Sn at the Ir/β-Si$_3$N$_4$ coincidence phase boundary, (111) plane of Ir against (0001) plane of β-Si$_3$N$_4$, interfacial solute density of one atom per 1.60 nm², 25:3 surface cells in coincidence at 30°, Si$_3$N$_4$ side strained by 3.2% and 3.2% by r2SCAN (remark: this method missed its lab check; an idealized interface, with no sites tried inside the Si3N4; the fracture surfaces are metastable) → effect of solute on work of separation, per solute atom, Rice-Wang (positive = cohesion-enhancing, negative = embrittling), Ir-side fracture surface carrying the solute -0.60 eV, ΔW$_{sep}$ per unit area, solute staying with the Ir slab on separation -0.06 J/m^2
Ag at the (11-22)[1-100] symmetric tilt grain boundary in hcp Ru, one solute atom per 0.95 nm² by r2SCAN (remark: only its sign was checked against measurements; the host has moments that may be an artifact) → Rice-Wang embrittlement energy per solute atom, signed negative for embrittlers and positive for cohesion enhancers, solute not redistributed after cleavage -1.70 eV, solute-induced change in work of separation, without solute migration to a more stable surface site -0.29 J/m^2
Pb-doped Σ5 (310)[001] symmetric tilt grain boundary of bcc Mo, Γ = 1/0.78 atoms/nm² by r2SCAN (remark: only its sign was checked against measurements) → Δ(2γ_int) per solute atom in the Rice-Wang model, solute at its most stable site on either fracture surface (negative = embrittling) -3.05 eV, solute-induced change in work of separation, with the solute at its most stable site on either fracture surface -0.62 J/m^2